NiAl (nickel monoaluminide) (Pm-3m), Sb$_\text{Ni}$ | r2SCAN + defect scattering theory (remark: not checked against measurements; may not be converged with the cell's size) | dilute-limit defect resistivity per at.% 5.36 μΩ cm per at.%
Al$_{4}$Ca (I4/mmm), Cl$_\text{Ca}$ | r2SCAN + defect scattering theory (remark: not checked against measurements) | isotropic average of the dilute-limit defect resistivity per at.% 10.3 μΩ cm per at.% | a-axis residual resistivity per atomic percent in the dilute limit 5.40 μΩ cm per at.% | Δρ$_{0}$,c per at.% in the dilute limit 20.1 μΩ cm per at.%
TiSi$_{2}$ (titanium disilicide) (Fddd), substitutional S (S_Ti) in the off-centre configuration, a < b < c | LAK + defect scattering theory (remark: not checked against measurements) | isotropic average of the dilute-limit defect resistivity per at.% 23.5 μΩ cm per at.%
Al (aluminum) (Fm-3m), Ca$_\text{Al}$ | PBEsol + defect scattering theory | dilute-limit defect resistivity per at.% 2.81 μΩ cm per at.%
Al$_{6}$Re (Cmcm), C$_\text{i}$ | r2SCAN + defect scattering theory (remark: not checked against measurements; only the initial slope, as a whole at.% may add far less; a host atom left its site as it relaxed) | isotropic average of the dilute-limit defect resistivity per at.% 97.0 μΩ cm per at.% | a-axis residual resistivity per atomic percent in the dilute limit 152 μΩ cm per at.% | dρ_0,b/dc (c → 0) 75.8 μΩ cm per at.% | Δρ$_{0}$,c per at.% in the dilute limit 63.1 μΩ cm per at.%
MoSi$_{2}$ (molybdenum disilicide) (I4/mmm), Ir$_\text{Si}$ | r2SCAN + defect scattering theory (remark: not checked against measurements; only the initial slope, as a whole at.% may add far less) | isotropic average of the dilute-limit defect resistivity per at.% 409 μΩ cm per at.% | a-axis residual resistivity per atomic percent in the dilute limit 456 μΩ cm per at.% | Δρ$_{0}$,c per at.% in the dilute limit 315 μΩ cm per at.%
NiSi (nickel monosilicide) (Pnma), Cu$_\text{Si}$ | PBEsol + defect scattering theory (remark: not checked against measurements) | isotropic average of the dilute-limit defect resistivity per at.% 5.85 μΩ cm per at.%
Mo$_{3}$Si (trimolybdenum silicide) (Pm-3n), Cu$_\text{Si}$ | RPBE + defect scattering theory (remark: not checked against measurements) | dilute-limit defect resistivity per at.% 5.42 μΩ cm per at.%